Computed values

Boltzmann equation in r2SCAN gives chalcopyrite zinc silicon diphosphide (temperature: 300) a mean lattice thermal conductivity in r2SCAN at 300 K of 27.7 W/(m K), a lattice thermal conductivity in its worst direction at 300 K by the Boltzmann equation in r2SCAN of 27.57 W/(m K), a ratio of the best direction's lattice thermal conductivity to the worst's at 300 K by the Boltzmann equation in r2SCAN of 1.01, a mean width of the phonons, as a share of their frequency, at 300 K by the Boltzmann equation in r2SCAN of 0.62 % and a share of the lattice thermal conductivity that is tunnelling between modes at 300 K by the Boltzmann equation in r2SCAN of 0.58 %.
r2SCAN+rVV10 gives C2 Ni1 Th2 [I4/mmm, No. 139] a density of 10.50 g/cm³, an energy above competing phases of -58 meV/atom, a cohesive energy of 7.08 eV/atom and a states at Fermi level of 0.27 per eV per atom.
r2SCAN+rVV10 gives Ag1 Nb2 Se4 [Pmc21, No. 26] a volume of 22.7 Å³/atom.
DFT (PBEsol) gives the (0 0 1) surface plane of Ag2 Au3 Zn3 [Immm, No. 71] a surface energy of 1.17 J/m2.
HSE06 hybrid DFT predicts that S1 Sb2 Sn2 Te4 [P-3m1, No. 164] has a computed least direct gap of 0.57 eV, a density of 5.98 g/cm³ and an energy above competing phases of 31 meV/atom.
r2SCAN meta-GGA predicts that Al1 Mn1 Pt1 [P-62m, No. 189] has a formation energy of -0.69 eV/atom.
r2SCAN meta-GGA gives Ga8 Ir3 Tb3 [Immm, No. 71] a shear modulus of 62 GPa and a Young's modulus of 157 GPa.
r2SCAN+rVV10 predicts that ordered MgTe0.5S0.5 [R3m, No. 160] has a formation energy of -1.27 eV/atom.